Q: What does rSCAN give for AlFeLa2O6 in R-3 (remark: doubtful: it includes the strain energy of another functional's geometry)?
A: The formation energy per atom is -3.24 eV/atom.

Task: estimate the PET-OMAD-S (machine-learned potential) result for VSi5C6 in P-4m2.
Answer: formation energy per atom -0.14 eV/atom

Q: What does optB88-vdW give for SnAgMgLi in F-43m?
A: The formation energy per atom is -0.25 eV/atom.

Q: What does r²SCAN give for ZnNiLa2Sb4 in P-4m2 (remark: doubtful: it includes the strain energy of another functional's geometry)?
A: The formation energy per atom is -0.81 eV/atom.

Q: What does RPBE give for Mo2HfZrSi4 in Pmm2 (remark: doubtful: it includes the strain energy of another functional's geometry)?
A: The formation energy per atom is -0.32 eV/atom.

Q: What does GGA-PBEsol give for cubic ZrO2 (remark: doubtful: it includes the strain energy of another functional's geometry)?
A: The formation energy per atom is -3.49 eV/atom.
Experimentally, ZrO2 (phase not stated) has a formation enthalpy of -1097 kJ/mol (298 K).

Q: What does SevenNet-l3i5 (machine-learned potential) give for Ti2SnBaO6 in Amm2?
A: The formation energy per atom is -2.67 eV/atom.

Q: What does SevenNet-l3i5 (machine-learned potential) give for GaCo3Mn3Si in P4mm (remark: doubtful: it relaxed to a cell whose proportions differ from the given one's by over 8%)?
A: The formation energy per atom is -0.21 eV/atom.

Q: What does DFT-LDA give for BiSe in Fm-3m (remark: doubtful: it includes the strain energy of another functional's geometry)?
A: The formation energy per atom is -0.17 eV/atom.
In the lab, BiSe (P-3m1) shows a formation enthalpy of -48.1 kJ/mol (298.15 K, direct synthesis calorimetry).

Q: What does GGA-PBEsol give for PdCoGe in P63/mmc (remark: not the ground state)?
A: The formation energy per atom is -0.14 eV/atom.

Task: estimate the DFT-LDA result for ZnMgSSe in P3m1.
Answer: formation energy per atom -1.05 eV/atom

Q: What does WC give for ordered LuIn1.5Ga1.5 in Pmm2?
A: The formation energy per atom is -0.42 eV/atom.